First-principles data

| Crystal | Symmetry | System | Functional | Remark | Result |
|---|---|---|---|---|---|
| PdCuZnAl | #99 | substitutional lithium impurity at the zinc site (LiZn), substituted fraction x = 1/8 | r2SCAN+SOC | - | electronic density of states near the Fermi level (within about 0.4 eV) 0.265 states/eV per atom |
| Mg3Ag2Ga4Al2 | #164 | - | PBEsol | - | heat of formation -0.10 eV per atom |
| Cu2NiZnTe4 | I-42m | Se substituting for Te, 1 in 16 | r2SCAN | - | ΔE_sub -0.31 eV |
| Sr3Cd2P4 | #12 | substitutional germanium impurity at the phosphorus site (GeP) (8-fold site), substituted fraction x = 1/16 | HSEsol | doubtful | net spin magnetic moment per cell 0.500 Bohr magnetons; maximum local spin moment 0.052 Bohr magnetons |
| Pt4Ag | #87 | - | PBEsol | - | electronic density of states near the Fermi level (within about 0.4 eV) 1.147 states/eV per atom; arithmetic mean of the Voigt and Reuss shear moduli 58.64 GPa; Young's modulus (Voigt–Reuss–Hill average) 163.0 GPa; elastic constant C11 303.1 GPa; elastic constant C12 196.9 GPa; elastic constant C13 235.3 GPa |
| SiSe | #36 | atomically thin sheet, 1-layer | LDA | - | ionization energy 4.72 eV |
| AuIn2SnBi | P3m1 | (11-20) surface, 9.0 Å film | r2SCAN | - | γ_surf 0.50 J/m2 |
| BaSrCdAs2 | #36 | - | HSEsol | - | calculated minimum vertical band gap 1.122 eV; directionally averaged hole effective mass (harmonic mean) 0.281 m_0 |
| Ta2WGe3Si3 | C2 | neutral Si-on-Ge antisite (14-fold site), 27-atom cell | HSE06 | - | electronic density of states near the Fermi level (within about 0.4 eV) 0.215 states/eV per atom |
| (101)-oriented Ti5Mn4Fe surface | #123 | 5.8 Å thin film | PBEsol | doubtful | WF 3.67 eV |
| Al2SeSTe | #9 | - | HSE06 | - | formation energy referenced to the I41md phases of Al2Se2Te and Al2S2Te 0.722 meV atom⁻¹ |
| (100)-oriented LaOsGe3 surface | #107 | 8.8 Å thin film | r2SCAN+D3(BJ) | - | calculated electronic band gap 0.00 eV |
| TcP3 | #62 | - | PET-OMat-S (machine-learned potential) | - | heat of formation -0.48 eV per atom |
| PoBiBr | #156 | atomically thin sheet, 2 ML | PET-MAD-S 1.6+D3(BJ) (machine-learned potential) | - | cleavage energy E_cl 0.40 J/m2 |
| In5AsSb4 | #8 | neutral hydrogen interstitial (H(i)), 30-atom host supercell, chemical potentials taken from the elemental phases | OFR2 | doubtful: it includes the strain energy of another functional's geometry | E_f 0.91 eV |
| Ti3TaGa2C2 | #156 | substitutional silicon impurity at the carbon site (SiC) (next to 6 Ti), substituted fraction x = 1/8 | r2SCAN | - | electronic density of states near the Fermi level (within about 0.4 eV) 0.365 states/eV per atom |
| Rb2PbTe2 | #72 | neutral missing lead atom (VPb), 30 atoms per supercell | r2SCAN+rVV10 | - | net spin magnetic moment per cell 1.999 Bohr magnetons; maximum local spin moment 0.158 Bohr magnetons |
| half-Heusler NbCoGe | - | neutral missing germanium atom (VGe), 48-atom host supercell, chemical potentials taken from the elemental phases | PET-OMat-S (machine-learned potential) | - | E_f 4.48 eV |
| CuAl2O4 spinel | - | - | PBEsol | - | electronic density of states near the Fermi level (within about 0.4 eV) 0.484 states/eV per atom; degree of spin polarisation around E_F -70.37 %; maximum local spin moment 0.632 Bohr magnetons |
| BaMnPtO6 | #149 | - | LDA+U | - | maximum local spin moment 2.769 Bohr magnetons |
| Ga7AlTeSe7 | #156 | neutral missing gallium atom (VGa) (site 4 of 7), 48 atoms per supercell | HSE12s | doubtful: the moment doesn't fit the electron count, so bands are partly filled on this k-mesh | calculated width of the largest electronic gap close to E_F 0.422 eV; calculated ε(lowest unoccupied) − ε(highest occupied) 0.000 eV; net spin magnetic moment per cell 0.571 Bohr magnetons; maximum local spin moment 0.040 Bohr magnetons |
| Cs2SnHgBr6 | #225 | - | r2SCAN | doubtful: the k-mesh, or the interpolation on it, may be too coarse | length of lattice vector a 11.37 Å |
| InAl2GaP3Sb | #6 | - | r2SCAN | - | volume per atom 23.8 Å3/atom |
| Hf2ZrTiSe8 | #3 | atomically thin sheet, 1-layer | SOGGA | - | conduction band minimum below the vacuum level 5.20 eV |